Computed values

[DFT-PBEsol] Tb₂Os₂Ge₂B in C2/m (remark: 4f moments left out): net magnetic moment μ = 0.0 μB per atom
[r²SCAN, Reuss's bound at 300 K] ZrPtSi in Pnma: r2SCAN Reuss-averaged bulk modulus at room temperature = 188.8 GPa
[r²SCAN+rVV10] CaY₂O₄ in Fd3̄m: G-modulus = 49 GPa, Young's modulus = 129 GPa
[DFT-r2SCAN] (010) Y₃GaO surface in Cmcm: γ_surf = 1.0 J m-2
[DFT-r2SCAN] Zr3TlO in Cmcm: G-modulus = 47 GPa, Young's modulus = 125 GPa
[r²SCAN+rVV10] (001) ZrNbSe₄ surface in P2/m: E_vac − E_F = 5.2 eV
[r²SCAN+rVV10] LiMgGa₂ in F4̄3m: net magnetic moment μ = 0.0 μB per atom
[r²SCAN+rVV10] BaSrZrNbO₆ in F4̄3m: ρ_calc = 6.03 g/cm³, energy relative to the most stable decomposition products = 44 meV per atom, cohesive energy E_c = 6.78 eV per atom, DOS(E_F) = 0.22 per eV per atom